Crystal & Symmetry & Case & observed & Functional & Remark & Result \\
\hline
rhombohedral BaSrPtZn & R3m, no. 160 & - & - & vdW-DF3-opt1 & doubtful & Fermi-surface average of v$_F$ 2.960 10⁵ m/s \\
hexagonal GaAs (gallium(III) arsenide) & P6$_3$/mmc, no. 194 & - & - & GGA-PBEsol & doubtful & Fermi-surface average of v$_F$ 8.775 10⁵ m/s \\
NiAs-type titanium monoselenide & P6$_3$/mmc, no. 194 & -2% biaxial strain in the (11-20) plane & - & GGA-PBEsol & doubtful & Fermi-surface average of v$_F$ 2.483 10⁵ m/s \\
CeAg2In & Fm-3m & - & ordered moment 0.97 μB (L2_1 (Heusler), for Ce, neutron diffraction) & GGA-PBEsol & - & Fermi-surface average of v$_F$ 1.281 10⁵ m/s; spin polarization around the Fermi energy 74.76 %; maximum local spin moment 0.640 μ_B \\
B2 iron monosilicide & - & +2% biaxial strain in the (111) plane & - & WC & doubtful & Fermi-surface average of v$_F$ 1.596 10⁵ m/s \\
orthorhombic ordered Ti$_{0.25}$Zr$_{0.75}$ & Pmm2, no. 25 & - & - & r²SCAN & doubtful & Fermi-surface average of v$_F$ 2.951 10⁵ m/s \\
Heusler InAu$_2$Ce & - & - & - & WC & - & Fermi-surface average of v$_F$ 2.482 10⁵ m/s; spin polarization around the Fermi energy 48.30 %; maximum local spin moment 0.507 μ_B \\
orthorhombic ZnGe & Cmc2$_1$, no. 36 & - & - & DFT-LDA & - & Fermi-surface average of v$_F$ 8.764 10⁵ m/s \\
orthorhombic ordered In$_{0.5}$Ga$_{0.5}$Sb & Pmm2, no. 25 & - & - & HSE12s+SOC & doubtful & Fermi-surface average of v$_F$ 12.41 10⁵ m/s \\
Pd2AgSn & P4/mmm & on the lattice of Au2AgSn & - & r²SCAN & doubtful & Fermi-surface average of v$_F$ 7.345 10⁵ m/s \\
beta-zirconium monosilicide & - & - & - & OFR2 & doubtful & Fermi-surface average of v$_F$ 4.781 10⁵ m/s \\
cubic AgCu & Pm-3m, no. 221 & on the lattice of PdCu & - & PBEsol+SOC & doubtful & Fermi-surface average of v$_F$ 10.96 10⁵ m/s \\
Sr2OsGa & R3m & - & - & r²SCAN & doubtful & Fermi-surface average of v$_F$ 3.708 10⁵ m/s \\
tetragonal Ba$_3$La & P4/mmm, no. 123 & - & - & DFT-LDA & - & Fermi-surface average of v$_F$ 3.205 10⁵ m/s \\
orthorhombic In (indium) & Cmcm, no. 63 & - & - & AM05 & doubtful & Fermi-surface average of v$_F$ 13.33 10⁵ m/s; relative energy vs. the I4/mmm polymorph 4.74 meV per atom \\
tetragonal ZrPd & P4/nmm, no. 129 & - & - & GGA-PBEsol & doubtful & Fermi-surface average of v$_F$ 3.056 10⁵ m/s \\
monoclinic VZn & P2$_1$/m, no. 11 & on the lattice of VCu & - & HSE & doubtful & Fermi-surface average of v$_F$ 3.729 10⁵ m/s \\
AlZr & P4/nmm & on the lattice of MgZr & - & GGA-PBEsol & doubtful: this method may have relaxed the cell to another structure than the given one & Fermi-surface average of v$_F$ 2.571 10⁵ m/s; ρ$_{0λ}$ within the basal plane 9.622 10⁻¹⁶ Ω m² \\
tetragonal VAgGa$_2$ & P4/mmm, no. 123 & - & - & AM05 & doubtful & Fermi-surface average of v$_F$ 4.041 10⁵ m/s \\
WMoPt2 & P4/mmm & on the lattice of WMoRh2 & - & HSE03 & doubtful & Fermi-surface average of v$_F$ 4.892 10⁵ m/s \\
tetragonal MoAl$_2$Cu & P4/mmm, no. 123 & - & - & r²SCAN & doubtful & Fermi-surface average of v$_F$ 5.735 10⁵ m/s \\
cubic Hf$_2$RuRh & Fm-3m, no. 225 & - & - & GGA-PBEsol & doubtful & Fermi-surface average of v$_F$ 4.266 10⁵ m/s \\
B2 PdCu & Pm-3m & - & - & DFT-LDA & - & Fermi-surface average of v$_F$ 3.044 10⁵ m/s \\
tetragonal MgY$_2$Rh & P4/mmm, no. 123 & - & - & GGA-PBEsol & doubtful & Fermi-surface average of v$_F$ 3.486 10⁵ m/s \\
rhombohedral Sr$_2$RuGa & R3m, no. 160 & - & - & vdW-DF-cx & doubtful & Fermi-surface average of v$_F$ 3.368 10⁵ m/s \\
orthorhombic ZrPb & Cmcm, no. 63 & - & - & GGA-PBEsol & doubtful & Fermi-surface average of v$_F$ 3.258 10⁵ m/s \\
Zr2TiAg & P4/mmm & on the lattice of Zr2TiCu & - & HSE & doubtful & Fermi-surface average of v$_F$ 3.340 10⁵ m/s \\
Mn2FePb & P4/mmm & - & - & GGA-PBEsol & - & Fermi-surface average of v$_F$ 1.814 10⁵ m/s; spin polarization around the Fermi energy -26.49 %; G$_H$ 58.37 GPa; Hill-averaged Young's modulus 147.3 GPa; elastic stiffness constant C$_{11}$ 149.3 GPa; elastic stiffness constant C$_{12}$ 46.97 GPa \\
cubic IrPt$_3$ & Pm-3m, no. 221 & - & - & AM05 & doubtful & Fermi-surface average of v$_F$ 3.601 10⁵ m/s \\
Nb3In & Cmmm & - & - & HSE & doubtful & Fermi-surface average of v$_F$ 4.971 10⁵ m/s \\
monoclinic NbZn & P2$_1$/m, no. 11 & - & - & r²SCAN & doubtful & Fermi-surface average of v$_F$ 3.267 10⁵ m/s \\
tetragonal VCu & P4/mmm, no. 123 & - & - & TM & - & Fermi-surface average of v$_F$ 3.662 10⁵ m/s \\